{"compound": "Co2AlSi2", "space_group": "P-3m1", "system": "Li substituting for Al, 16.7% Li", "method": "PBEsol", "average DOS within approximately ±0.4 eV of the Fermi level [states/eV per atom]": 0.422}
{"compound": "Sc5CCl8", "space_group": "C2/m", "system": "I substituting for Cl (site 2 of 4), 1 of 16 replaced", "method": "r2SCAN", "average DOS within approximately ±0.4 eV of the Fermi level [states/eV per atom]": 0.343}
{"compound": "Zr3InN2 (zirconium indium nitride)", "space_group": "P6_3/mmc", "system": "C substituting for N, 1 of 12 replaced", "method": "r2SCAN", "average DOS within approximately ±0.4 eV of the Fermi level [states/eV per atom]": 0.459}
{"compound": "C16 Al2Cu", "method": "vdW-DF", "average DOS within approximately ±0.4 eV of the Fermi level [states/eV per atom]": 0.358}
{"compound": "Ge2SiC", "space_group": "Pm", "system": "P substituting for Si (next to 3 C), 1 of 6 replaced", "method": "HSE06", "remark": "doubtful: the average over energy may be far from the value at the Fermi level itself, and can even change the other way", "average DOS within approximately ±0.4 eV of the Fermi level [states/eV per atom]": 0.071}
{"compound": "Nb4AlC2As", "space_group": "P-6m2", "method": "SCAN", "average DOS within approximately ±0.4 eV of the Fermi level [states/eV per atom]": 0.358}
{"compound": "W2MoGe2Si4", "space_group": "Fmm2", "method": "WC", "average DOS within approximately ±0.4 eV of the Fermi level [states/eV per atom]": 0.170}
{"compound": "intermetallic HfMn8Al3", "space_group": "P3m1", "method": "PBEsol", "average DOS within approximately ±0.4 eV of the Fermi level [states/eV per atom]": 1.038, "spin polarization near EF [%]": 2.29, "highest spin moment of any atom [μB]": 0.877}
{"compound": "D022 TaPd3", "space_group": "I4/mmm", "system": "Ag substituting for Pd (site 2 of 2), 1 of 27 replaced", "method": "r2SCAN", "average DOS within approximately ±0.4 eV of the Fermi level [states/eV per atom]": 0.376}
{"compound": "1T-vanadium(IV) selenide", "space_group": "P-3m1", "system": "Al substituting for vanadium, 1 of 9 replaced", "method": "r2SCAN+D3(BJ)", "average DOS within approximately ±0.4 eV of the Fermi level [states/eV per atom]": 0.501, "spin polarization near EF [%]": 65.25, "total spin moment per cell [μB]": 8.159, "highest spin moment of any atom [μB]": 1.375}
{"compound": "intermetallic V2Pd", "space_group": "Fd-3m", "system": "neutral H interstitial defect, 24-atom host supercell", "method": "LAK", "average DOS within approximately ±0.4 eV of the Fermi level [states/eV per atom]": 0.843}
{"compound": "intermetallic Mn2Co3Ga", "space_group": "P-3m1", "system": "Ge substituting for Ga, 1 of 6 replaced", "method": "r2SCAN", "average DOS within approximately ±0.4 eV of the Fermi level [states/eV per atom]": 0.749, "spin polarization near EF [%]": 30.11, "total spin moment per cell [μB]": 50.55, "highest spin moment of any atom [μB]": 3.103}
{"compound": "Np2AsP", "space_group": "P4/mmm", "method": "AM05", "average DOS within approximately ±0.4 eV of the Fermi level [states/eV per atom]": 2.448, "spin polarization near EF [%]": 86.55, "highest spin moment of any atom [μB]": 3.674}
{"compound": "V7Pt", "space_group": "Im-3m", "system": "Cu substituting for Pt, 1 in 4", "method": "r2SCAN", "average DOS within approximately ±0.4 eV of the Fermi level [states/eV per atom]": 1.208}
{"compound": "intermetallic Ag2NiAu", "space_group": "Cmmm", "method": "MVS", "average DOS within approximately ±0.4 eV of the Fermi level [states/eV per atom]": 0.871}
{"compound": "WCu4", "space_group": "Pm", "system": "neutral Cu-on-W antisite (14-fold site), 30-atom cell", "method": "r2SCAN+D3(BJ)-ATM", "average DOS within approximately ±0.4 eV of the Fermi level [states/eV per atom]": 0.522}